DFT results

CaIr<sub>2</sub>SiP (I4mm), same cell size and shape as CaCo<sub>2</sub>SiP by BEEF-vdW → D(E) averaged from about 0.2 eV below to about 0.2 eV above E<sub>F</sub> 0.332 states/eV per atom